Computed values

Crystal; Symmetry; System; Theory; Remark; Result
InGaZnO4 quenched into the amorphous state at 270 K ps⁻¹; -; Zn atom (bonded to 4 O at 1.96 to 2.07 Å), defect-free, quenched sample 5; HSE06 on r2SCAN geometries; "such values missed their lab check; a learned potential made the glass; the sign means little, as η is near 1"; quadrupole coupling C_Q of ⁶⁷Zn 14.9 MHz
a-SiO2 with 4.1 surface OH sites per nm²; -; "band of the Hf-N stretch of N bonded to two C and Hf (mixed with the skeletal bend at N bonded to two C and Hf; the lower in wavenumber of 2 such; one mode per cell) at the reacting site before the step O-H* + O-Hf(C5H5)(NMe2)2* → (O)2Hf(C5H5)(NMe2)* + HNMe2 (earlier: HfCp(NMe2)3 binds at O-H and loses NMe2 as HNMe2), 1.5 nm² cell"; PBEsol; "not checked against measurements; one small patch, and a learned potential made the glass; rough, from few k-points"; infrared intensity (per cell, summed over both in-plane directions) 84 km/mol
a-Al2O3 slab with 7.2 surface OH per nm²; -; "reaction O-H* + MoO2Cl2 → O-MoO2Cl* + HCl at a full inhibitor layer of benzenethiol (bound by PhSH + OH* → C6H5S* + H2O; 2.7 per nm²), less one molecule per cell,, 1.11 nm² cell, gas at 10 Pa"; transition-state theory on ωB97M-V//r2SCAN+rVV10; "not checked against measurements; one patch of a glass that a learned potential made; the slab has a lower form; with estimated vibrations"; log10 of the rate constant of the reaction from the adsorbed state in s⁻¹ (400 °C) 3.1
clean p(2×2)-reconstructed Si(100) surface with asymmetric dimers; -; reaction Si2H6 → SiH2(SiH3)* + H*, 1.18 nm² cell; r2SCAN+rVV10; -; "length of the new Si-Si bond in the product 2.35 Å; length of the new H-Si bond in the product 1.50 Å"
Ru(0001) (clean surface); -; "reaction iPrOH → OiPr* + H* (by O-H scission; iPrOH = isopropanol), 1.01 nm² cell"; r2SCAN+rVV10; -; "O-H distance at the transition state (a bond that the reaction breaks) 1.42 Å; lower bound on the transition state's imaginary frequency 1209 cm-1; zero-point correction to the transition-state energy (relative to the separated reactants) -0.26 eV"
surface-chlorinated monoclinic HfO2(-111) (Cl coverage: 9.2 atoms/nm²); -; reaction Hf(C2H5)* + 3 Cl* → Hf vacancy + HfCl3(C2H5)(g) at a top Hf atom (originally bonded to 4 O and 3 Cl), 1.31 nm² cell; ωB97M-V//r2SCAN+rVV10; "not checked against measurements; includes the strain of a crowded layer; may include a rearrangement of the surface"; desorption energy of the etch product 1.89 eV
diffusion of the Si self-interstitial along the (114)[1-10] symmetric tilt grain boundary in C11b WSi2; -; -; PBEsol; "not checked against measurements; may depend on the cell's width"; "migration barrier (along [22-1]) 1.33 eV; migration barrier in the easiest direction minus the bulk's -0.19 eV; migration barrier in the easiest direction minus the bulk's, plus the segregation energy -4.32 eV"
orthorhombic zirconium disilicide; Cmcm; Pt replacing Si, the 4c Si site whose nearest neighbor is Si at 2.60 Å; r2SCAN + defect scattering theory; "not checked against measurements; may not be converged with the cell's size"; "residual resistivity in the dilute limit (averaged over directions) 40.9 μΩ cm per at.%; residual resistivity in the dilute limit (along a) 22.5 μΩ cm per at.%; residual resistivity in the dilute limit (along b) 84.6 μΩ cm per at.%; residual resistivity in the dilute limit (along c) 15.6 μΩ cm per at.%"
lone rhenium atom on a free-standing one-layer 1H-MoS2 membrane with one missing S atom in the top face; -; where it lands from above, in a periodic sheet of 80 atoms; r2SCAN+rVV10; -; "highest filled level relative to the vacuum (on the atom's side) -5.70 eV; lowest empty level relative to the vacuum (on the atom's side) -4.23 eV"
monoclinic P21/c HfO2 co-doped with La (12.5%) and Mo (6.25%) on the cation sublattice; -; stress-free, one quasi-random Hf26La4Mo2O64 cell; r²SCAN; "not checked against measurements; the monoclinic phase is strongly distorted"; energy relative to the polar Pca21 phase -38.9 meV per formula unit
vacancy-compensated Ba-doped ZrO2 (monoclinic, P21/c) with 6.25% Ba on cation sites and 3.12% vacancies on O sites; -; clamped to the polar phase's (001) plane at +2% biaxial strain, in its own lowest orientation, one quasi-random Zr30Ba2O62 cell; LDA; not checked against measurements; "mean static permittivity (at fixed strain) 19.6; static permittivity normal to the film (at fixed strain, with its long axis in the film's plane and its twofold axis in the film's plane) 21.8; mean optical permittivity 5.21; lowest principal static permittivity (at fixed strain) 16.7; middle principal static permittivity (at fixed strain) 20.2; highest principal static permittivity (at fixed strain) 21.8"
unsupported (-111) nanosheet comprising 5 cationic layers of m-ZrO2 (P21/c); -; at +3% biaxial strain, bare; r2SCAN+rVV10; not checked against measurements; "spacing between cation layers 1 and 2 (counted from the surface, mean of both faces) 3.105 Å; spacing between cation layers 2 and 3 (counted from the surface, mean of both faces) 3.092 Å"
Cu(111) (clean surface); -; "reaction Ru(EtCp)2 → C14H17Ru* + H* (by C-H scission; Ru(EtCp)2 = bis(ethylcyclopentadienyl)ruthenium) at a full inhibitor layer of 1,3-dimethylimidazol-2-ylidene (bound by IMe → C5H7N2* + ½ H2; 3.4 per nm²), less one molecule per cell,, 1.48 nm² cell"; rev-vdW-DF2//r2SCAN+rVV10; not checked against measurements; reaction energy (from the separated reactants to the adsorbed products) 0.37 eV
CH2CHCH2* dissociation to CH2CCH2* + H* on Ni-terminated δ-Ni2Si(100) (cell axes ordered b < a < c); -; -; optB88-vdW//rev-vdW-DF2; the same calculation in rev-vdW-DF2 missed its lab check; activation barrier from the adsorbed reactant 1.36 eV
nitrogen substituting for oxygen in amorphous indium gallium zinc oxide (In:Ga:Zn = 5:1:3); -; at an O site originally bonded to Zn at 2.10 Å, In at 2.10 Å, In at 2.12 Å, In at 2.33 Å; r²SCAN; "a learned potential made the glass; not checked against measurements, and a related check on crystals missed; one site in one model"; transition level above valence band (+1/-1) 0.41 eV
orthorhombic disilicon dinitride oxide; Cmc21; Cu_i diffusion, path: the lowest for long-range travel along one line, charge +1; HSE06; not checked against measurements; "lowest principal value of the saddle's elastic dipole less the ground state's orientation average (positive if it expands the crystal) 3.5 eV; middle principal value of the saddle's elastic dipole less the ground state's orientation average (positive if it expands the crystal) 4.1 eV; highest principal value of the saddle's elastic dipole less the ground state's orientation average (positive if it expands the crystal) 8.1 eV"